Simulation summary

Calculations on P substituting for S in In2S2Se (I41md) (1 in 16) with r2SCAN+D4 yield a total magnetic moment per cell of 1 Bohr magnetons and a maximum local spin moment of 0.452 Bohr magnetons.
Calculations on a (001) film of Au$_2$SnBi (about 8 Å thick ({10-10} on the underlying hexagonal axes)) with LDA yield a work function of 4.56 eV.
Calculations on the (10-10) surface of ThIrAl (P-62m) (6.2 Å film) with PBEsol yield a density of electronic states g(E) within roughly 0.2 eV on either side of the Fermi level of 0.712 states/eV per atom.
Calculations on a neutral interstitial lithium atom in cesium tetrachloroferrate(III) (CsFeCl$_4$) (Pnma, No. 62) (24-atom cell) with rMGGAC (remark: doubtful: the moment doesn't fit the electron count, so bands are partly filled on this k-mesh) yield a total magnetic moment per cell of 16.42 Bohr magnetons and a maximum local spin moment of 4.018 Bohr magnetons.
Calculations on sulfur at the tellurium position (site 2 of 3) in Zn$_2$SeTe (Cm, No. 8) (1 in 9) with LDA (remark: doubtful: it includes the strain energy of another functional's geometry) yield an energy of substitution of -0.84 eV.
Calculations on Sn$_2$TiTe$_3$Se$_3$ (P1, No. 1) with mBEEF yield a density of electronic states g(E) within roughly 0.4 eV on either side of the Fermi level of 0.506 states/eV per atom.
With r2SCAN, we obtain for GaB$_7$In$_4$P$_8$As$_4$ (Fmm2, No. 42) an average volume per atom of 17.1 Å^3/atom.
With r2SCAN, we obtain for Na6CrFeSi2C2O14 (Pm) (remark: not the ground state) an average volume per atom of 11.5 Å^3/atom.